1. Ba₂YCr₃O₇ (barium yttrium chromium oxide) in Pmmm, no. 47: HSE06 calculated band gap E_g 1.51 eV
2. C₄H₁₃NO₆P₂Zn in P1̄, no. 2: r2SCAN+rVV10 calculated band gap E_g 5.54 eV